{"formula": "a-InGaZnO (In:Ga:Zn = 1:4:1)", "case": "Ga atom (bonded to 4 O; 2.81 Å from the defect) at an O vacancy holding two H (charge +2; as one H on metal and a hydroxyl; the missing O was bonded to 3 Ga; nearest metals Ga at 1.5 Å, Zn at 2.9 Å, Ga at 3.0 Å, Ga at 3.0 Å and Ga at 3.0 Å)", "xc": "r²SCAN", "remark": "such values missed their lab check; a learned potential made the glass; includes a lasting rearrangement of the glass", "quadrupole coupling C_Q of ⁷¹Ga [MHz]": 17.3, "field-gradient asymmetry η": 0.70}
{"formula": "Ga2O3 in the amorphous state", "case": "Ga atom (bonded to 4 O and 1 H; to 4 O without the defect; 1.78 Å from the defect) at an O vacancy holding one H (charge +1; as H on metal; the missing O was bonded to 3 Ga; nearest metals Ga at 1.8 Å, Ga at 2.2 Å, Ga at 2.3 Å, Ga at 3.1 Å and Ga at 3.6 Å)", "xc": "LAK on r²SCAN geometries", "remark": "such values missed their lab check; a learned potential made the glass", "quadrupole coupling C_Q of ⁷¹Ga [MHz]": -26.7}
{"formula": "gallium zinc oxide (amorphous, 5 Ga per 1 Zn)", "case": "Ga atom (bonded to 6 O at 1.93 to 2.25 Å), defect-free, quenched sample 6", "xc": "r²SCAN", "remark": "such values missed their lab check; a learned potential made the glass", "quadrupole coupling C_Q of ⁷¹Ga [MHz]": 13.5, "field-gradient asymmetry η": 0.23}
{"formula": "a-InGaZnO (In:Ga:Zn = 2:3:1)", "case": "Ga atom (bonded to 4 O; 2.75 Å from the defect) at an O vacancy with one H 5.5 Å away (charge +1; as H on metal; the missing O was bonded to 1 In and 2 Ga; the metals nearest to the vacant site are Ga at 1.8 Å, Ga at 2.1 Å, In at 2.3 Å, Ga at 2.8 Å and Ga at 3.3 Å)", "xc": "LAK on r²SCAN geometries", "remark": "such values missed their lab check; a learned potential made the glass; the sign means little, as η is near 1", "quadrupole coupling C_Q of ⁷¹Ga [MHz]": -17.0}
{"formula": "amorphous In-Ga oxide (In:Ga = 1:2)", "case": "Ga atom (bonded to 4 O; to 5 O without the defect; 1.97 Å from the defect) at an O vacancy with two H 3.5 and 4.1 Å away (charge 0; as two H on metals; the missing O was bonded to 1 In and 2 Ga; the metals nearest to the vacant site are Ga at 2.0 Å, In at 2.0 Å, Ga at 2.3 Å, In at 3.0 Å and In at 3.5 Å)", "xc": "HSE06 on r²SCAN geometries", "remark": "such values missed their lab check; a learned potential made the glass", "quadrupole coupling C_Q of ⁷¹Ga [MHz]": 32.1}
{"formula": "indium gallium oxide (amorphous, 2 In per 1 Ga)", "case": "Ga atom (bonded to 4 O; to 5 O without the defect; 3.04 Å from the defect) at interstitial H (charge +1; as a hydroxyl; nearest metals In at 2.3 Å, In at 2.6 Å, In at 2.7 Å, In at 2.7 Å and Ga at 3.0 Å)", "xc": "LAK on r²SCAN geometries", "remark": "such values missed their lab check; a learned potential made the glass", "quadrupole coupling C_Q of ⁷¹Ga [MHz]": 19.5}
{"formula": "a-InGaZnO (In:Ga:Zn = 3:2:1)", "case": "Ga atom (bonded to 4 O; 2.36 Å from the defect) at interstitial H (charge -1; as a hydroxyl; nearest metals Ga at 2.4 Å, In at 2.5 Å, In at 2.8 Å, In at 3.0 Å and In at 3.6 Å)", "xc": "LAK on r²SCAN geometries", "remark": "such values missed their lab check; a learned potential made the glass; it may ionize in a larger cell; metals trap two of the electrons, and in HSE06 such forms are almost never as stable as charge +1", "quadrupole coupling C_Q of ⁷¹Ga [MHz]": -19.7}
{"formula": "gallium zinc oxide (amorphous, 1 Ga per 1 Zn)", "case": "Ga atom (bonded to 4 O; 3.88 Å from the defect) at interstitial H (charge -1; as H on metal; nearest metals Zn at 1.7 Å, Zn at 1.7 Å, Ga at 3.1 Å, Ga at 3.2 Å and Ga at 3.4 Å)", "xc": "r²SCAN", "remark": "such values missed their lab check; a learned potential made the glass; usually not the lowest form at this charge", "quadrupole coupling C_Q of ⁷¹Ga [MHz]": 21.8, "field-gradient asymmetry η": 0.80}
{"formula": "a-InGaZnO (In:Ga:Zn = 1:2:1)", "case": "Ga atom (bonded to 5 O at 1.87 to 2.08 Å), defect-free, quenched sample 7", "xc": "r²SCAN", "remark": "such values missed their lab check; a learned potential made the glass", "quadrupole coupling C_Q of ⁷¹Ga [MHz]": -19.4, "field-gradient asymmetry η": 0.21}
{"formula": "indium gallium oxide (amorphous, 1 In per 1 Ga)", "case": "Ga atom (bonded to 5 O; 3.43 Å from the defect) at interstitial H (charge -1; as a hydroxyl; nearest metals Ga at 2.4 Å, In at 2.5 Å, In at 2.6 Å, Ga at 3.1 Å and In at 3.2 Å)", "xc": "HSE06 on r²SCAN geometries", "remark": "such values missed their lab check; a learned potential made the glass; metals trap two of the electrons, and in HSE06 such forms are almost never as stable as charge +1; includes a lasting rearrangement of the glass", "quadrupole coupling C_Q of ⁷¹Ga [MHz]": 7.8}
{"formula": "gallium zinc oxide (amorphous, 2 Ga per 1 Zn)", "case": "Ga atom (bonded to 4 O; 2.70 Å from the defect) at interstitial H (charge -1; as H on metal; nearest metals Ga at 1.6 Å, Ga at 2.7 Å, Zn at 2.8 Å, Zn at 3.0 Å and Ga at 3.0 Å)", "xc": "HSE06 on r²SCAN geometries", "remark": "such values missed their lab check; a learned potential made the glass; usually not the lowest form at this charge; includes a lasting rearrangement of the glass", "quadrupole coupling C_Q of ⁷¹Ga [MHz]": 31.6}
{"formula": "a-InGaZnO (In:Ga:Zn = 1:1:2)", "case": "Ga atom (bonded to 4 O; 3.43 Å from the defect) at an O vacancy with one H 4.8 Å away (charge -1; as H on metal; the missing O was bonded to 1 In and 2 Zn; the metals nearest to the vacant site are In at 1.4 Å, Zn at 2.0 Å, Zn at 2.5 Å, Zn at 3.1 Å and Zn at 3.3 Å)", "xc": "HSE06 on r²SCAN geometries", "remark": "such values missed their lab check; a learned potential made the glass; metals trap two of the electrons, and in HSE06 such forms are almost never as stable as charge +1", "quadrupole coupling C_Q of ⁷¹Ga [MHz]": 11.6}
{"formula": "indium gallium oxide (amorphous, 1 In per 5 Ga)", "case": "Ga atom (bonded to 5 O; to 4 O without the defect; 2.90 Å from the defect) at interstitial H (charge -1; as a hydroxyl; nearest metals Ga at 2.6 Å, In at 2.7 Å, Ga at 2.8 Å, Ga at 2.9 Å and Ga at 3.2 Å)", "xc": "HSE06 on r²SCAN geometries", "remark": "such values missed their lab check; a learned potential made the glass; metals trap two of the electrons, and in HSE06 such forms are almost never as stable as charge +1; includes a lasting rearrangement of the glass", "quadrupole coupling C_Q of ⁷¹Ga [MHz]": 19.0}
{"formula": "a-InGaZnO4 cooled at a rate of 270 × 10¹² K/s", "case": "Ga atom (bonded to 5 O; 3.55 Å from the defect) at interstitial H (charge +1; as a hydroxyl; nearest metals Ga at 2.4 Å, Zn at 2.5 Å, Ga at 3.2 Å, Ga at 3.3 Å and In at 3.4 Å)", "xc": "HSE06 on r²SCAN geometries", "remark": "such values missed their lab check; a learned potential made the glass", "quadrupole coupling C_Q of ⁷¹Ga [MHz]": 11.8}